| compound | case | method | remark | Fermi contact coupling A_iso of ¹⁷O [MHz] | principal ¹⁷O hyperfine coupling constant of smallest magnitude [MHz] | intermediate-magnitude ¹⁷O A-tensor principal component [MHz] | largest-magnitude principal component of the oxygen-17 hyperfine interaction [MHz] |
|---|---|---|---|---|---|---|---|
| amorphous InGaZnO4 of low density (5.24 g/cm³) | O atom (neighbours Ga at 1.82 Å (which has 3 O), In at 2.09 Å (5 O), In at 2.14 Å (5 O); 3.21 Å from the defect) at an O vacancy holding one H (charge 0; as H on metal; the missing O was bonded to 1 Ga and 2 Zn; nearest metals Ga at 1.7 Å, Zn at 1.8 Å, Zn at 1.8 Å, In at 3.1 Å and Zn at 3.5 Å) | DFT-r2SCAN | not checked against measurements; a learned potential made the glass; it may ionize in a larger cell; this form is never the stable one in HSE06 | -37.7 | -30.2 | -30.4 | -52.5 |